Calculated properties

HfNbW₂C₄ (space group Cmmm, orthorhombic), fixed HfNbTi₂C₄ cell / r²SCAN / average DOS within approximately ±0.2 eV of the Fermi level 0.333 states/eV per atom
Nb2InB2 (space group Cmmm) / r²SCAN / average DOS within approximately ±0.2 eV of the Fermi level 0.609 states/eV per atom / intraband plasma frequency ω_p (isotropic average) 5.396 eV / orientationally averaged ρλ figure of merit 9.166 10⁻¹⁶ Ω m²